DFT results

compound	system	method	remark	common logarithm of the rate per bond in s⁻¹ at sorption equilibrium with 1 bar of gas at 25 °C
non-crystalline In₂O₃	reaction In-O + H2S → In-SH + H-O of one molecule with one In-O bond, at one 2.1 Å bond picked as typical, with the attacked In bonded to 5 O, and the leaving O to 4 In at angles of 99°, 106° and 126° to the bond	transition-state theory on r²SCAN+rVV10	not checked against measurements; a learned potential made the glass; other bonds change too; may be several orders of magnitude too high; the search is unsure in glasses with a metal; includes a lasting rearrangement of the glass; no tunnelling or back reaction	-62.1
amorphous Na2Si2O5	reaction Na-O + H2 → Na-H + H-O of one molecule with one Na-O bond, at one 2.41 Å bond picked for a low transition state, with the attacked Na bonded to 4 O, and the leaving O to 1 Si and 4 Na at angles of 76°, 89°, 112° and 137° to the bond	transition-state theory on r²SCAN+rVV10	not checked against measurements; a learned potential made the glass; other bonds change too; may be several orders of magnitude too high; the search is unsure in glasses with a metal; no tunnelling or back reaction	-18.8